Relaxed structures from a DFT study of the reaction Al(CH3)2Cl* → Al(CH3)Cl* + CH3* on Al-terminated θ-CuAl2(001) precovered with 8.2 Cl per nm²

They can include metastable forms and reference structures, such as a clean host or a free molecule. Learned potentials proposed many of the starting structures, and made any amorphous part.

A slab (Al64Cl12Cu24), relaxed in rev-vdW-DF2 with the first 48 atoms held:
100
Lattice="12.0884 0 0 0 12.0884 0 0 0 25" pbc="T T F"
Al 3.979 0.957 6
Al 10.023 0.957 6
Al 0.957 2.065 6
Al 7.001 2.065 6
Al 5.088 3.979 6
Al 11.132 3.979 6
Al 2.065 5.088 6
Al 8.11 5.088 6
Al 3.979 7.001 6
Al 10.023 7.001 6
Al 0.957 8.11 6
Al 7.001 8.11 6
Al 5.088 10.023 6
Al 11.132 10.023 6
Al 2.065 11.132 6
Al 8.11 11.132 6
Cu 0 0 7.218
Cu 6.044 0 7.218
Cu 3.022 3.022 7.218
Cu 9.066 3.022 7.218
Cu 0 6.044 7.218
Cu 6.044 6.044 7.218
Cu 3.022 9.066 7.218
Cu 9.066 9.066 7.218
Al 2.065 0.957 8.435
Al 8.11 0.957 8.435
Al 5.088 2.065 8.435
Al 11.132 2.065 8.435
Al 0.957 3.979 8.435
Al 7.001 3.979 8.435
Al 3.979 5.088 8.435
Al 10.023 5.088 8.435
Al 2.065 7.001 8.435
Al 8.11 7.001 8.435
Al 5.088 8.11 8.435
Al 11.132 8.11 8.435
Al 0.957 10.023 8.435
Al 7.001 10.023 8.435
Al 3.979 11.132 8.435
Al 10.023 11.132 8.435
Cu 0 0 9.653
Cu 6.044 0 9.653
Cu 3.022 3.022 9.653
Cu 9.066 3.022 9.653
Cu 0 6.044 9.653
Cu 6.044 6.044 9.653
Cu 3.022 9.066 9.653
Cu 9.066 9.066 9.653
Al 9.985 0.898 10.694
Al 0.934 2.075 10.782
Al 6.943 2.096 10.761
Al 2.07 5.102 10.788
Al 8.147 5.087 10.809
Al 10.045 6.978 10.786
Al 0.94 8.119 10.839
Al 5.097 9.986 10.766
Al 2.08 11.19 10.816
Al 5.055 3.995 10.871
Al 11.131 3.966 10.911
Al 7.023 8.108 10.868
Al 11.133 10.018 10.883
Al 8.091 11.075 10.888
Al 3.99 1.002 10.982
Al 4.001 7.066 10.95
Cu 9.089 2.963 12.054
Cu 6.07 6.082 12.106
Cu 9.16 8.985 12.149
Cu 2.986 9.182 12.068
Cu 0.02 12.042 12.064
Cu 12.075 5.98 12.164
Cu 5.97 11.978 12.207
Cu 3.001 3.055 12.274
Al 8.066 0.902 13.039
Al 6.943 3.877 13.03
Al 4.033 5.272 13.224
Al 8.14 6.844 13.194
Al 2.026 7.171 13.167
Al 10.633 1.52 13.282
Al 7.184 9.947 13.295
Al 1.591 1.352 13.368
Al 5.123 1.995 13.446
Al 9.944 4.855 13.414
Al 9.995 10.955 13.45
Al 10.715 7.529 13.49
Al 4.547 10.334 13.53
Al 1.441 4.541 13.561
Al 1.251 10.312 13.555
Al 5.568 7.769 14.075
Cl 2.499 11.885 14.848
Cl 12.044 1.98 14.997
Cl 1.659 8.43 15.051
Cl 11.5 10.613 15.135
Cl 8.169 10.689 15.235
Cl 9.553 4.117 15.432
Cl 4.444 6.178 15.366
Cl 7.433 7.323 15.373
Cl 4.917 1.837 15.591
Cl 10.701 7.439 15.627
Cl 1.343 4.785 15.693
Cl 4.737 9.665 15.687
